| Crystal | Case | Functional | Remark | Broken backbonds per supercell |
|---|---|---|---|---|
| fluorinated MgO(111) (13.1 nm⁻² bridging F) after adsorption of 4.4 nm⁻² HF | 0.92 nm² slab cell | r²SCAN+rVV10 | a rebuilt layer, which a real surface needn't reach | 16 |
| initially bare ZrN(100), after adsorbing 9.5 S per nm² | 0.84 nm² cell | r²SCAN+rVV10 | a rebuilt layer, which a real surface needn't reach; the slab may be too thin | 16 |
| F/HfN(100) with 2.5 F atoms nm⁻² adsorbed on the originally clean surface | 0.81 nm² slab cell | r²SCAN+rVV10 | - | 0 |
| hexagonal 4H-SiC(112̄0), initially bare, with O adsorbed at 3.7 per nm² | 1.07 nm² slab cell | r²SCAN+rVV10 | a lower structure may exist; a rebuilt layer, which a real surface needn't reach | 10 |
| Ag(111) slab, initially bare, with F surface coverage of 6.9 atoms per square nanometre | 0.86 nm² slab cell | r²SCAN+rVV10 | - | 0 |
| amorphous Al₂O₃ with 2.7 S-for-O substitutions per nm² on its originally clean surface | 1.11 nm² slab cell | r²SCAN+rVV10 | a rebuilt layer, which a real surface needn't reach; one patch of a glass that a learned potential made | 5 |
| initially bare (110) surface of rutile GeO₂ after exchanging 3.7 oxygen atoms per square nanometer for 2 fluorine atoms apiece | 1.07 nm² slab cell | r²SCAN+rVV10 | sensitive to the slab's thickness | 0 |
| Cl-terminated Ge(100)-(2×1) (one Cl on each dimer atom) after adsorption of 18.8 O per nm² | 1.28 nm² slab cell | r²SCAN+rVV10 | a rebuilt layer, which a real surface needn't reach | 27 |